Simulation summary

formula; space group; system; functional; result
Al3B3As4Sb2; P3m1; -0.75% biaxial strain in the (0001) plane; r2SCAN; "lattice parameter a 3.782 Å; lattice parameter c 19.14 Å; theoretical density 4.599 g/cm^3; nearest-neighbor distance averaged over all atoms 2.284 Å; distance from antimony to the closest atom in its first coordination shell 2.274 Å; d_max from Sb to its first coordination shell 2.518 Å"
ZrTiGe2As2; P4mm; -; MACE-MPA-0 (machine-learned potential); "Voigt–Reuss–Hill shear modulus 61.97 GPa; Young's modulus E in the Hill approximation 158.6 GPa; stiffness matrix element C11 223.6 GPa; stiffness matrix element C12 73.64 GPa; stiffness matrix element C13 68.78 GPa; stiffness matrix element C33 210.8 GPa"